{"formula": "tetragonal Al3B2Ru4", "sg": "P4/mmm, #123", "case": "neutral V_Al (next to 8 Ru), 36-atom cell, from the pure elements", "xc": "r2SCAN+D3(BJ)-ATM", "remark": "doubtful", "formation energy [eV]": 3.78}
{"formula": "(110)-oriented tetragonal CoCu2Ni3 surface", "sg": "P4mm, #99", "case": "5.2 Å film", "xc": "LDA", "max. atomic spin moment ms [μ_B]": 1.879}
{"formula": "Ag2CdSiS4", "sg": "I-42m", "xc": "HSE06", "mean atomic volume [A^3/atom]": 22.5}
{"formula": "Pt5NiGeSi2", "sg": "Amm2", "case": "(010) surface, 11.5 Å film", "xc": "HSE06", "work function [eV]": 5.09}
{"formula": "Fe4Co4PtNi", "sg": "Amm2", "xc": "PET-OMat-S (machine-learned potential)", "mean atomic volume [A^3/atom]": 11.7}
{"formula": "monoclinic IrMgP", "sg": "P21/c, #14", "case": "Pt_Ir, 25% Pt", "xc": "mBEEF", "density of electronic states g(E) within roughly 0.4 eV on either side of the Fermi level [states/eV per atom]": 0.243}
{"formula": "monoclinic BBiCaS4", "sg": "C2/m, #12", "case": "freestanding sheet, 1 layer", "xc": "rVV10", "ionization potential (IP) [eV]": 6.16}
{"formula": "hexagonal C2GaMn4Zn", "sg": "P-6m2, #187", "xc": "PET-OMat-S (machine-learned potential)", "bulk modulus K [GPa]": 154}
{"formula": "trigonal HgMg2S4Zn", "sg": "P3m1, #156", "case": "neutral V_S (next to 1 Hg and 3 Zn), 32-atom cell, from the pure elements", "xc": "SevenNet-l3i5 (machine-learned potential)", "formation energy [eV]": 2.08}
{"formula": "trigonal Bi2Pd4Sb2Sr3", "sg": "P-3m1, #164", "case": "Sn_Sb, 25% Sn", "xc": "HISS", "density of electronic states g(E) within roughly 0.4 eV on either side of the Fermi level [states/eV per atom]": 0.307}
{"formula": "cubic CIn2OY6", "sg": "Fm-3m, #225", "case": "N_O, 1 in 4", "xc": "r2SCAN", "lattice constant a [angstrom]": 9.694, "mean distance between the dopant and its 6 nearest neighbours [angstrom]": 2.412, "change in cell volume per atom [%]": 0.376}
{"formula": "MgY6Ru5", "sg": "Immm", "xc": "PBEsol", "ΔHf [eV/atom]": -0.23}